Simulation summary

| Crystal | Symmetry | Theory | Remark | Result |
|---|---|---|---|---|
| face-centered cubic Nb | - | AM05 | - | density of states N(E) averaged over approximately E_F ± 0.2 eV 1.517 states/eV per atom; mean Fermi speed 4.923 10⁵ m/s |
| ordered In0.5Ga0.5P0.5Sb0.5 | R3m, No. 160 | SCAN | - | density of states N(E) averaged over approximately E_F ± 0.2 eV 0.138 states/eV per atom |
| Ag3Pt | Pm-3m, No. 221 | PBE | doubtful | density of states N(E) averaged over approximately E_F ± 0.2 eV 0.284 states/eV per atom |
| Bi2Sb2P3Cl3 | Cm | r2SCAN | - | density of states N(E) averaged over approximately E_F ± 0.2 eV 0.264 states/eV per atom |